Computed values

crystal, space group, case, functional, remark, result
MnZn3Te4, P-42m, +0.8% biaxial strain in the (110) plane, HSE06, -, highest zone-center phonon frequency of the computed cell 207.3 cm⁻¹; maximum local spin moment 4.611 μ_B; total energy per atom referenced to zero strain 0.997 meV atom⁻¹; average in-plane stress (tensile positive) 0.663 GPa
TiNbMoZn, #99, uniaxial strain ∥ [001]: -1%, rVV10, -, average DOS within approximately ±0.2 eV of the Fermi level 0.878 states/eV per atom; average Fermi velocity 2.762 10⁵ m/s; total energy per atom referenced to zero strain 0.908 meV atom⁻¹; uniaxial stress (tension positive) -1.556 GPa
Ta6Cd3Ag, #38, -, PBEsol, -, Debye temperature derived from elastic moduli 274.4 K
Cd2OS, #8, -, LDA, doubtful: it includes the strain energy of another functional's geometry, E_f -0.90 eV per atom
Ba2TiSnO6, #12, lattice fixed to that of Ba2PbSnO6, HSE06, -, computed bandgap 3.43 eV
Li3AgGe2O6, #4, -, PBEsol, -, mean atomic volume 11.9 Å³/atom
Ti3Ru2Cu, #123, -, PBEsol, -, E_f -0.52 eV per atom
SrGaTaSe5, #15, -, PBEsol, without LO-TO splitting, highest phonon wavenumber at q = 0 (without LO–TO splitting) 293 cm⁻¹
TiRh7, #225, -, r2SCAN+rVV10, -, average DOS within approximately ±0.2 eV of the Fermi level 0.828 states/eV per atom
Cs2PbZn2Se4, C2/m, on the lattice of Cs2PbZn2S4, r2SCAN, -, ε(0) 13.7
SnSe, Fmm2, at 4 GPa, r2SCAN+rVV10, without LO-TO splitting, highest phonon wavenumber at q = 0 (without LO–TO splitting) 167 cm⁻¹
Zr2GaC, #194, -, r2SCAN+SOC, -, average DOS within approximately ±0.2 eV of the Fermi level 0.320 states/eV per atom
V4MoAl, #123, -, HSE06, -, computed bandgap 0.00 eV
FeIr4, #166, -, PBEsol, -, computed bandgap 0.00 eV
KMg2BO3Cl2, #155, -, r2SCAN, -, E_f -2.60 eV per atom
ordered Sc0.5Al0.5N, #164, -, evGW@r2SCAN, -, computed smallest valence-to-conduction band gap at the same k-point 2.729 eV
InAl3P2As2, #160, "(0001) biaxial strain, ε = +1%", PBEsol, -, mean atomic volume 23.2 Å³/atom
K2Li2SSe, #99, -, r2SCAN, -, electron band mass 0.34 m0
TaZr4TiN6, #99, -, HSE06, -, average DOS within approximately ±0.4 eV of the Fermi level 0.302 states/eV per atom
Al2Se5, #87, uniaxial strain ∥ [100]: +2%, AM05, -, total energy per atom referenced to zero strain 1.077 meV atom⁻¹; uniaxial stress (tension positive) 0.774 GPa
PtAlSi, #216, -, r2SCAN, -, "density 8.523 g/cm^3; mean nearest-neighbor separation 2.511 Å; a-axis length 5.798 Å; ⟨dNN⟩ (Si site, 4-fold coordination) 2.511 Å"
Ti2Pb, #194, -, r2SCAN+SOC, "doubtful: the average over energy may be far from the value at the Fermi level itself, and can even change the other way", average DOS within approximately ±0.2 eV of the Fermi level 0.635 states/eV per atom
CuTl3As2Se2, P-4m2, -, PET-OMat-S (machine-learned potential), -, bulk modulus K 43 GPa
RbTaF3, #221, "(001) biaxial strain, ε = -1.5%", r2SCAN, -, average DOS within approximately ±0.2 eV of the Fermi level 1.061 states/eV per atom; average in-plane stress (tensile positive) -1.904 GPa